First-principles data

compound  symmetry  system  theory  result
CoSn-type RhPb(10-10)  -  -  DFT (PBE)  surface energy per unit area 0.87 J m⁻²
Mg-Ir compound Mg2Ir  Pnma  (011) surface  PET-MAD  adsorption energy of intact CH4 from a machine-learned potential, with geometries optimized by the same potential -0.23 eV; machine-learned force field (MLFF) energy of side-by-side CH4 dissociation products at MLFF-optimized geometries -0.25 eV
copper zinc sulfide CuZnS2  P-4m2  (101) surface  r2SCAN meta-GGA  surface energy per unit area 0.61 J m⁻²
PtGaSi  R-3m  (0001) surface  PET-MAD (on structures that it relaxed, not DFT)  activation energy for dissociative chemisorption of H2(g) (ML potential energies and geometries) 0.92 eV
WO2Cl2(100)  Pmc21  -  r2SCAN+rVV10  semilocal EA 5.83 eV; ionisation potential from a semi-local functional 8.34 eV
YTeBr(001)  Pmmn  -  r2SCAN+D4  ionization potential 5.75 eV
Be15GeS16  I-43m  -  r2SCAN meta-GGA  ΔHf -1.10 eV/atom
atom of germanium dislodged from its site in a SiC lattice held at −2% strain  -  -  VASP (LDA)  threshold displacement energy 29.8 eV; min. incident e⁻ energy for displacement 616 keV; FP formation energy 16.4 eV; return barrier Eb 0.818 eV